Simulation summary

At the DFT-r2SCAN level, the 180-degree domain wall on (10-10) in R3c-phase LiTaO3 (X wall, +2% biaxial strain perpendicular to the polar axis) shows a wall thickness 2ξ for a tanh profile of 2.6 Å.

According to r2SCAN+rVV10, tetrakis(dimethylamido)hafnium adsorbed on a full inhibitor layer of aniline (bound by aniline + OH* → C6H6N* + H2O; 4.2 per nm²) on Cu2O(100) with 5.6 bridging OH per 100 Å² (model for the native oxide on copper) (A = 1.43 nm² per cell) has a closest Hf···H contact, Hf of the molecule to H of an inhibitor of 3.34 Å, a height of the precursor's Hf relative to the undisturbed layer's topmost non-H atom of 3.2 Å and a total Bader charge of the adsorbed molecule of 0.01 e.

According to ωB97M-V//r2SCAN+rVV10 with a CCSD(T) cluster correction, the reaction O-Mg(C5H5)* + H2O + H2O → O-Mg(OH)* + CpH + H2O (co-reactant's ligand exchange; following O-H* + MgCp2 → O-Mg(C5H5)* + CpH; the grafted Mg is bonded to one O and one OH of the surface) on low-cristobalite SiO2(101) with 4.9 single silanol groups per square nanometre (A = 1.63 nm² per surface cell) (remark: not checked against measurements) has an E_ads of both co-adsorbed molecules before reaction (negative if bound) of -1.86 eV, a reaction energy after desorption of the gaseous product, relative to the separated reactants of -0.11 eV, a reaction energy from separated reactants to adsorbed products, before desorption of -1.60 eV and an E_des (both gaseous products together) of 1.49 eV.

At the ωB97X-D3(BJ) level, gaseous Ta(OMe)3⁺ (doublet, cation of: trimethoxotantalum) shows a centre-to-ligand Ta–O distance of 1.827 Å and an O–Ta–O valence angle of 120 °.

According to ωB97X-D3(BJ), the gas-phase reaction WO2Cl2 + SiH3N(CH3)2 → WO2(N(CH3)2)Cl + SiH3Cl has an entropy of reaction at 298 K and 1 bar of -10.7 J/(mol K) and a zero-point vibrational energy contribution to the heat of reaction of 0.2 kJ/mol.

At the optB88-vdW//rev-vdW-DF2 level, N2(a) → 2 N(a) over Ir(111) predosed with F to 13.6 atoms/nm² (in-plane cell area 1.03 nm²) (remark: the same calculation in rev-vdW-DF2 missed its lab check on clean surfaces' barriers; the barrier may be too high, as the path starts above the reactants' lowest state) shows an activation energy (Ea) relative to the adsorbed reactant state of 3.76 eV, a reverse barrier referenced to the products adsorbed separately of 0.91 eV, an energy of the activated complex relative to the reactant in the gas phase of 2.72 eV and a ΔΔE_TS (covered − clean, each vs. gas phase) of 0.78 eV.

According to binary-encounter-Bethe (BEB) theory on Hartree-Fock orbitals with an ωB97M-V threshold, gaseous SnCpMe3 (name: (cyclopentadienyl)trimethyltin) (remark: not checked against measurements) has a 8 eV total electron ionisation (EI) cross-section of 0.0144 Å², a 10 eV total electron ionisation (EI) cross-section of 0.676 Å², a 12 eV total electron ionisation (EI) cross-section of 1.82 Å², a 15 eV total electron ionisation (EI) cross-section of 3.97 Å², a 20 eV total electron ionisation (EI) cross-section of 9.32 Å² and a 30 eV total electron ionisation (EI) cross-section of 16.9 Å².

According to ωB97M-V//ωB97X-D3(BJ), the gas-phase dissociation SiMe3(OMe)⁺ → SiMe2(OMe) + CH3⁺ (remark: not checked against measurements) has a 0 K dissociation energy of 4.59 eV.

At the transition-state theory on rev-vdW-DF2//r2SCAN+rVV10 level, the reaction Mo(MeCp)(CO)2(NO) → O* + C8H7MoNO2* (Mo(MeCp)(CO)2(NO) = dicarbonyl(methylcyclopentadienyl)(nitrosyl)molybdenum) at a full inhibitor layer of acetic acid (bound by AcOH → C2H3O2* + ½ H2; 7.4 per nm²) on bare W(110) (1.48 nm² cell, gas at 10 Pa) (remark: not checked against measurements; from a constrained structure, not a true saddle; the inhibitors move aside, over an unknown barrier; with estimated vibrations) shows a log10 of the rate constant from the adsorbed state in s⁻¹ at 250 °C of -31.9.

According to ωB97M(2)//PBE0-D3(BJ), the gas-phase reaction BCl2(NMe2) → BHCl2 + MeN=CH2 (remark: not checked against measurements) has a ΔrH(298 K) of 232.1 kJ/mol.

At the HISS level, a near-interface N dangling bond back-bonded to two Si for Si4O5N2 on Si(001) (distance from interface 2 into the amorphous Si4O5N2: 4.5 Å) (remark: one site in one model; shallow levels aren't counted) shows an equilibrium charge state for any Fermi level position in the Si gap of -1 e.

At the RPBE//r2SCAN+rVV10 level, the reaction OH(surface) + HF(g) → F(surface) + H2O(g) on rearranged form of hydroxylated hexagonal La2O3(0001), with OH, after replacing 5.0 OH per nm² by F (1.20 nm² cell) (remark: not checked against measurements) shows a mean energy of reaction for building up this coverage from zero of -0.90 eV and a mean reaction energy between 2.5 nm⁻² and this coverage of -0.86 eV.

According to r2SCAN with semicore states, an O atom (bonded to 2 Ga and 1 Zn at 1.81 to 1.93 Å) in amorphous InGaZnO_x (In/Ga/Zn molar ratio 2/1/2) (defect-free, melt-quenched sample 3) (remark: such values missed their lab check; a learned potential made the glass) has a C_Q (e²qQ/h) of ¹⁷O of 4.39 MHz.

According to optB86b-vdW, a parallel bilayer of InSe in AbbA BccB stacking (under a vertical pressure of 2 GPa, sites lettered from the bottom, anions in capitals) (remark: not checked against measurements) has an out-of-plane potential difference (top minus bottom, in vacuum) of -14.8 mV, a rigid-layer shear (C) mode frequency of 19.2 1/cm, a rigid-layer LBM frequency of 34.0 1/cm and a change in average atomic-site electrostatic potential from the bottom layer to the top layer of -15.4 mV.

At the HSE06 (partly with r2SCAN force constants) + T-matrix and Boltzmann transport level, B_As in zinc-blende AlAs (#216) (q = -2, n_def = 1 × 10²⁰ cm⁻³, no scattering by free carriers) (remark: the same calculation in r2SCAN missed its lab check on dopants that give free carriers; the defect's scattering is probably a little low) shows a defect contribution to the mean phonon scattering rate at 0.5 THz of 0.014 ns⁻¹, a defect contribution to the mean phonon scattering rate at 1 THz of 0.25 ns⁻¹, a defect contribution to the mean phonon scattering rate at 1.5 THz of 1.3 ns⁻¹, a defect contribution to the mean phonon scattering rate at 2 THz of 4.3 ns⁻¹, a defect contribution to the mean phonon scattering rate at 3 THz of 40 ns⁻¹ and a defect contribution to the mean phonon scattering rate at 4 THz of 78 ns⁻¹.

According to r2SCAN-D4//ωB97X-D3(BJ), the gas-phase dissociative electron attachment e⁻ + CoOI → CoO⁻ + I (remark: not checked against measurements; a ground state's spin is unsure) has a minimum energy thermochemically required for the reaction at 0 K of 1.45 eV.